With DD-PBE0 on HSE06 geometries, we obtain for interstitial H next to interstitial O in monoclinic ZrO2 (P21/c) (charge 0, spin 1/2, about C1 symmetry, nucleus: Zr with 8 O at 2.10 to 2.40 Å, 2.21 Å from the atom with the most spin) (remark: this charge is never the stable one; the isotropic part is numerically unsure by about 3 MHz; the isotropic part lacks core polarization) an a_iso(⁹¹Zr) of 8.81 MHz.